Computed values

Compound & Symmetry & Case & Functional & Result \\
\hline
HgZn2SeS2 & Cmc2_1 & (310) surface & r2SCAN+rVV10 & E_surf 0.47 J m⁻² \\
ordered Mg0.5Zn0.5O & P3m1 & - & DFT-r2SCAN & mean atomic volume 11.8 Å3/atom \\